Within rev-vdW-DF2, the reaction CH2CO* → CH2C* + O* on Ir(100) (remark: this method missed its lab check) is found to have a forward activation barrier from the adsorbed reactant of 0.84 eV and a transition-state energy relative to the gas-phase reactant of -1.56 eV.